Calculated properties

Within HSE06 on r2SCAN geometries, an O atom (bonded to 2 In and 1 Zn; 3.49 Å from the defect) at an O vacancy with one H 3.1 Å away (charge -1; as H on metal; the missing O was bonded to 1 In, 1 Ga and 2 Zn; the metals nearest to the vacant site are In at 1.7 Å, In at 2.1 Å, Zn at 2.2 Å, Ga at 2.7 Å and Zn at 3.2 Å) in amorphous multicomponent oxide with In, Ga and Zn cations in a mole ratio of 1:1:2 (remark: such values missed their lab check; a learned potential made the glass; metals trap two of the electrons, and in HSE06 such forms are almost never as stable as charge +1; includes a lasting rearrangement of the glass) is found to have a quadrupole coupling C_Q of ¹⁷O of 2.86 MHz.

Within ωB97M-V//ωB97X-D3(BJ), the gas-phase dissociation SeH(NMe2)⁺ → SeH + NMe2⁺ (rearranged) (remark: not checked against measurements) is found to have a dissociation energy at 0 K of 0.02 eV.

An O atom (bonded to 3 In at 2.07 to 2.09 Å) in In-Zn-O in the amorphous phase (In:Zn at. ratio 2:1) (pristine, quenched model 7) was studied in DFT (r2SCAN) (remark: such values missed their lab check; a learned potential made the glass), where its quadrupole coupling C_Q of ¹⁷O equals 4.35 MHz and its field-gradient asymmetry η equals 0.48.

Within binary-encounter-Bethe (BEB) theory on Hartree-Fock orbitals with an ωB97M-V threshold, gaseous FeBr2 (name: iron dibromide) (remark: not checked against measurements) is found to have a total electron-impact ionization cross section at 12 eV of 0.307 Å².

P21/c monoclinic Hf0.5Zr0.5O2 with cation-site Y (6.25%) and anion-site H (3.12%) (relaxed lattice parameters and positions (zero stress), one Hf15Zr15Y2O62H2 SQS, no configurational averaging) was studied in DFT (PBEsol) (remark: not checked against measurements), where its mean optical permittivity equals 5.08.

Within rev-vdW-DF2, the reaction Ru(PhEt)(chd)* → Ru(chd)* + PhEt* on Ru(0001) precovered with 3.8 NH per nm² (1.59 nm² cell, PhEt: ethylbenzene, chd: 1,3-cyclohexadiene) (remark: this method missed its lab check on clean surfaces' barriers) is found to have an activation barrier from the adsorbed reactant of 1.15 eV.

Within r2SCAN+rVV10+SOC, Se-substitutional Zr in freestanding ML 2H-WSe2 (remark: such values missed their lab check) is found to have a transition level above valence band (+1/0) of -0.20 eV, a transition level below conduction band (+1/0) of 1.61 eV and a transition level relative to the vacuum level (+1/0) of -5.29 eV.

a V_O+2H complex in a-InGaO (In:Ga = 1:5) (site-averaged) was studied in HISS + transition-state theory with r2SCAN prefactors (remark: a learned potential made the glass; not checked against measurements), where its log10 of the lowest-barrier hop's rate per second (charge 0, from two H on metals to one H on metal and a hydroxyl, at 100 °C) equals -3.1 and its log10 of the lowest-barrier hop's rate per second (charge 0, from two H on metals to one H on metal and a hydroxyl, at 250 °C) equals 1.5.

Within DFT (r2SCAN), an O atom (bonded to 1 In, 1 Ga and 1 Zn; 3.98 Å from the defect) at interstitial H (charge +1; as a hydroxyl; nearest metals Zn at 2.4 Å, Zn at 2.4 Å, Zn at 2.7 Å, In at 2.8 Å and Ga at 2.9 Å) in underdense amorphous InGaZnO4 of density 5.24 g/cm³ (remark: not checked against measurements; a learned potential made the glass; includes a lasting rearrangement of the glass; without the cell's charged background, about 0.2 eV higher per unit of positive charge; with the core hole its sign may differ) is found to have an initial-state O 1s binding-energy shift (relative to its element's mean in the defect-free film) of 0.00 eV and an initial-state O 1s binding-energy shift (relative to the same atom without the defect) of 0.05 eV.

Within ωB97M-V/SMD//B3LYP-D4, the aqueous cleavage of the Si-N bond of Si(NHSiH3)(NH2)2-NHSiH3 (a cluster model of silicon nitride) by HF2⁻ with NH4⁺ (3 further explicit waters, etchant at 1 mol/L, its parts already together, associative path) (remark: this method missed its lab check; in ωB97M-V/SMD it lies below a neighboring minimum, so is no barrier from that side) is found to have a Gibbs energy of the fourth transition state relative to the separated reactants (H transfer, 25 °C) of -21.5 kJ/mol.

An O atom (bonded to 4 Zn at 1.94 to 1.96 Å) in Ga-Zn-O in the amorphous phase (Ga:Zn at. ratio 1:5) (pristine, quenched model 6) was studied in DFT (r2SCAN) (remark: such values missed their lab check; a learned potential made the glass), where its quadrupole coupling C_Q of ¹⁷O equals -1.73 MHz and its field-gradient asymmetry η equals 0.10.

Within LAK on r2SCAN geometries, an O atom (bonded to 1 In, 1 Ga and 1 Zn; 3.12 Å from the defect) at an O vacancy (charge 0; the missing O was bonded to 1 In and 2 Ga; nearest metals Ga at 1.6 Å, In at 1.7 Å, Ga at 2.8 Å, Ga at 3.2 Å and Ga at 3.6 Å) in amorphous In-Ga-Zn oxide (In:Ga:Zn = 2:3:1) (remark: such values missed their lab check; a learned potential made the glass; includes a lasting rearrangement of the glass) is found to have a quadrupole coupling C_Q of ¹⁷O of 4.88 MHz.

An In atom (with a share of the trapped electrons; neighbours O at 2.08, 2.11 and 2.28 Å; nearest metal In at 2.82 Å; 3.17 Å from the defect) at interstitial H (charge -1; as a hydroxyl; nearest metals In at 2.6 Å, In at 2.7 Å, In at 3.2 Å, In at 3.2 Å and In at 3.4 Å) in amorphous In-Zn oxide (In:Zn = 1:1) was studied in HSE06 on r2SCAN geometries (remark: such values missed their lab check, which had only other elements; a learned potential made the glass; it may ionize in a larger cell; metals trap two of the electrons, and in HSE06 such forms are almost never as stable as charge +1), where its quadrupole coupling C_Q of ¹¹⁵In equals 379 MHz and its field-gradient asymmetry η equals 0.84.

Within r2SCAN with a full core hole, an O atom (of a hydroxyl; neighbours In at 2.18 Å (which has 5 O), In at 2.22 Å (6 O), In at 2.55 Å (6 O); H at 0.971 Å; 0.97 Å from the defect) at interstitial H (charge +1; as a hydroxyl; nearest metals In at 2.6 Å, In at 2.7 Å, In at 2.7 Å, Zn at 2.9 Å and Ga at 2.9 Å) in amorphous In-Ga-Zn oxide (In:Ga:Zn = 5:1:6) (1 eV broadening, energy scale calibrated to ZnO's measured peak) (remark: not checked against measurements; a learned potential made the glass; includes a lasting rearrangement of the glass) is found to have a peak cross-section of the O K-edge absorption (1st of 3 peaks) of 1.42 Mb, a peak cross-section of the O K-edge absorption (2nd of 3 peaks) of 0.77 Mb and a peak cross-section of the O K-edge absorption (3rd of 3 peaks) of 0.75 Mb.

Within ωB97M-V//ωB97X-D3(BJ), Al(C2H5)3 + SiCl(CH3)3 → Al(C2H5)2Cl + Si(CH2CH3)(CH3)3 (gas-phase ligand exchange) (remark: not checked against measurements) is found to have a reaction enthalpy at 298 K of -67.2 kJ/mol, a Gibbs energy of reaction at 100 °C and 1 bar of -69.5 kJ/mol, a Gibbs energy of reaction at 200 °C and 1 bar of -70.2 kJ/mol, a Gibbs energy of reaction at 300 °C and 1 bar of -70.9 kJ/mol and a Gibbs energy of reaction at 400 °C and 1 bar of -71.6 kJ/mol.

Ga on Zr's site next to N on O's site in monoclinic ZrO2 in P21/c (charge +1, spin 1/2, on the O site with 3 Zr at a mean 2.09 Å, about C1 symmetry, nucleus: N with 1 O at 1.38 Å, 1 Ga at 1.93 Å and 2 Zr at 2.23 to 2.95 Å, part of the defect and with the most spin) was studied in PBEsol on HSE06 geometries (remark: this charge is never the stable one), where its isotropic ¹⁴N hyperfine coupling a equals 22.3 MHz, its axial ¹⁴N hyperfine coupling b (A∥ = a + 2b) equals 36.8 MHz, its quadrupole coupling eQVzz/h of ¹⁴N equals -5.06 MHz and its net spin on the atom (in its Voronoi cell) equals 0.713 electrons.

The Te_As-Va_As associate in CuAu-I ordered As2GaIn in P-4m2, #115 (In and Ga in alternate (001) planes (the real alloy is mostly random), charge +2, atom: As with 2 Ga at 2.41 to 2.49 Å and 2 In at 2.64 to 2.67 Å, 4.0 Å from the defect) was studied in r2SCAN ΔSCF (remark: such values missed their lab check; one k-point can split like atoms by about 0.3 eV), where its core-level As 3d binding-energy shift (relative to the perfect crystal) equals 0.55 eV, its initial-state part of the As 3d shift (relative to the perfect crystal) equals 0.56 eV and its final-state (screening) part of the As 3d shift (relative to the perfect crystal) equals -0.01 eV.

Within PBEsol on HSE06 geometries, vanadium (V, which isn't a vacancy) on Hf's site in monoclinic HfO2 in P21/c (charge -2, spin 3/2, about C1 symmetry, nucleus: V with 6 O at 2.04 to 2.29 Å, part of the defect and with the most spin) (remark: not checked against measurements) is found to have a quadrupole coupling eQVzz/h of ⁵¹V of 0.78 MHz.

A Ga atom (neighbours O at 1.84, 1.89, 1.99, 2.02, 2.11 and 2.24 Å; nearest metal Ga at 2.90 Å; 2.59 Å from the defect) at interstitial H (charge +1; as a hydroxyl; nearest metals Ga at 2.6 Å, In at 2.7 Å, In at 2.8 Å, In at 2.8 Å and Ga at 3.1 Å) in In-Ga-O in the amorphous phase (In:Ga at. ratio 2:1) was studied in DFT (r2SCAN) (remark: such values missed their lab check; a learned potential made the glass), where its quadrupole coupling C_Q of ⁷¹Ga equals 20.1 MHz and its field-gradient asymmetry η equals 0.66.

the gas-phase protolysis AlH(CH3)Cl + HCl → AlHCl2 + CH4 was studied in transition-state theory with Eckart tunneling on CCSD(T)//ωB97X-D3(BJ) (remark: the same calculation in ωB97M-V missed its lab check on rates), where its log10 of the rate constant in cm³ molecule⁻¹ s⁻¹ (100 °C, high-pressure limit) equals -15.7, its log10 of the rate constant in cm³ molecule⁻¹ s⁻¹ (200 °C, high-pressure limit) equals -15.1, its log10 of the rate constant in cm³ molecule⁻¹ s⁻¹ (300 °C, high-pressure limit) equals -14.8 and its log10 of the rate constant in cm³ molecule⁻¹ s⁻¹ (400 °C, high-pressure limit) equals -14.5.

Within transition-state theory on HSE06-D3(BJ)//r2SCAN+rVV10 with a CCSD(T) cluster correction, the reaction Si-H* + AlCl3 → Si-Cl* + AlHCl2 (ligand's swap with surface hydrogen) on H/Si(100)-(2×1) with one H at each end of every dimer (1.18 nm² supercell) (remark: not checked against measurements; the products lie above the transition state) is found to have a log10 of the rate constant of crossing the barrier in s⁻¹ (from the adsorbed state, 300 °C) of 4.0 and a log10 of the rate constant of crossing the barrier in s⁻¹ (from the adsorbed state, 400 °C) of 5.2.

Within DFT (r2SCAN), the Ti_Si-O_i associate in 4H-silicon carbide in P63mc, #186 (lowest-energy structure taken separately for each charge) (remark: not checked against measurements) is found to have a lowest principal value of the elastic dipole (positive if it expands the crystal) (charge 0) of 12.4 eV, a middle principal value of the elastic dipole (positive if it expands the crystal) (charge 0) of 16.1 eV and a highest principal value of the elastic dipole (positive if it expands the crystal) (charge 0) of 35.6 eV.

Within hybrid DFT (HSE06), the B_Si-Mg_Si associate in α-quartz silicon dioxide in P3221, #154 (lowest-energy structure taken separately for each charge) (remark: the supercell may bias an open shell's anisotropy; not checked against measurements) is found to have a slope of the formation energy with tensile biaxial strain in the (001) plane (charge 0) of -1 meV/%, a slope of the formation energy with tensile strain under uniaxial stress along [100] (charge 0, minimum over orientations) of -45 meV/% and a slope of the formation energy with tensile strain under uniaxial stress along [100] (charge 0, maximum over orientations) of 61 meV/%.

Within HISS, H interstitial in amorphous In-Ga-Zn-O (In:Ga:Zn = 4:1:1) (averaged across samples, EF at the CBM, relative to half the H2 energy) (remark: a learned potential made the glass; the activation energy is too high, to judge by measurements) is found to have a lowest formation energy plus long-range migration barrier (charge +1) of 0.32 eV.

Within hybrid DFT (HSE06), N on B's site in h-BN in P63/mmc (net spin 0 μB at charge +2 and 1 μB at charge +1) (remark: such barriers missed their lab check, and real ones can be far lower) is found to have a classical capture barrier from the configuration-coordinate curves (hole capture at charge +1) of 0.03 eV and a Marcus capture barrier (hole capture at charge +1) of 0.03 eV.

Within RPBE + harmonic transition-state theory on rescaled r2SCAN geometries and vibrations, interstitial fluorine diffusion in AlCTa2 in P63/mmc, #194 (slowest direction, parallel to [001]) (remark: not checked against measurements; one saddle of the network is mostly a move of host atoms, with an assumed prefactor) is found to have a log10 of the diffusivity in m²/s (100 °C) of -110.6, a log10 of the diffusivity in m²/s (400 °C) of -63.8, a log10 of the diffusivity in m²/s (800 °C) of -42.1, an activation energy of diffusion (Arrhenius slope at 400 °C) of 7.77 eV and a log10 of the diffusion prefactor D0 in m²/s (400 °C) of -5.6.

The Ge_Al-Hf_Al associate in sapphire (aluminum oxide) (lowest-energy structure taken separately for each charge) was studied in hybrid DFT (HSE06) (remark: not checked against measurements), where its lowest principal value of the elastic dipole (positive if it expands the crystal) (charge -2, Fermi level at the valence band top) equals 17.8 eV, its middle principal value of the elastic dipole (positive if it expands the crystal) (charge -2, Fermi level at the valence band top) equals 61.6 eV and its highest principal value of the elastic dipole (positive if it expands the crystal) (charge -2, Fermi level at the valence band top) equals 61.6 eV.

P42/nmc tetragonal Hf0.5Zr0.5O2 containing 6.25% tin on the metal sites (in-plane lattice fixed to the polar phase's (001) plane at 0% biaxial strain, most stable orientation of this phase, one Hf15Zr15Sn2O64 special quasirandom structure) was studied in HSE06 on r2SCAN+rVV10 geometries (remark: the same calculation in r2SCAN+rVV10 missed its lab check), where its energy relative to the polar Pca21 film equals 49.9 meV per formula unit.

A regular Si-Si bond with added S (charge 0; 0.9 Å into the Si from the interface; nearest its centre are S at 0.8 Å, Si at 1.8 Å and Si at 1.8 Å) in a stack of SiO2/Si(001) system with nitrogen incorporation was studied in PBEsol on HSE06 geometries (remark: atoms' shifts narrowly missed their lab check; one small model of the interface), where its initial-state Si 2p binding-energy shift caused by the defect (mean over 2 atoms 1.8 Å from the defect's centre) equals 0.22 eV, its initial-state N 1s binding-energy shift caused by the defect (one atom 2.8 Å from the defect's centre) equals -0.11 eV, its initial-state O 1s binding-energy shift caused by the defect (mean over 2 atoms 2.9 Å from the defect's centre) equals 0.08 eV, its initial-state Si 2p binding-energy shift caused by the defect (mean over 2 atoms 3.0 Å from the defect's centre) equals 0.01 eV, its initial-state Si 2p binding-energy shift caused by the defect (mean over 3 atoms 3.3 Å from the defect's centre, the lower in value of 2 sorts there) equals 0.13 eV and its initial-state Si 2p binding-energy shift caused by the defect (one atom 3.3 Å from the defect's centre, the higher in value of 2 sorts there) equals 0.19 eV.

Within hybrid DFT (HSE06), vanadium on the hafnium site in zircon-type hafnium orthosilicate (total spin moment of 1 μB in the 0 charge state and 2 μB in the -1 charge state) (remark: the carrier changes its orbital on the way; such barriers missed their lab check, and real ones can be far lower) is found to have a Marcus capture barrier (electron capture at charge 0) of 2.50 eV and a Marcus capture barrier (hole capture at charge -1) of 0.35 eV.

the reaction Ni(acac)2* → Ni(CH3C(O)CHC(CH2)O)(acac)* + H* on Ni/Si-terminated NiSi(111) precovered with 7.8 Ni per nm² (1.54 nm² cell, acac: acetylacetonate) was studied in harmonic transition-state theory on optB88-vdW//rev-vdW-DF2 (remark: the same calculation in rev-vdW-DF2 missed its lab check on clean surfaces' barriers; may be too fast, as any rise to the separated fragments isn't counted), where its log10 of the forward rate constant in s⁻¹ (200 °C) equals 2.5, its log10 of the forward rate constant in s⁻¹ (300 °C) equals 4.3, its log10 of the forward rate constant in s⁻¹ (400 °C) equals 5.5 and its log10 of the reaction probability per collision from the gas (300 °C) equals 0.0.

Within r2SCAN ΔSCF, Al on La's site next to N on O's site in hexagonal La2O3 in P-3m1 (charge -1, on the O site with 4 La at 2.37 to 2.45 Å, atom: N with 1 Al at 1.86 Å and 3 La at 2.42 to 2.51 Å, part of the defect) (remark: such values missed their lab check) is found to have a core-level N 1s binding-energy shift (relative to N on O's site at charge -1) of 0.21 eV, an initial-state part of the N 1s shift (relative to N on O's site at charge -1) of 0.05 eV and a final-state (screening) part of the N 1s shift (relative to N on O's site at charge -1) of 0.16 eV.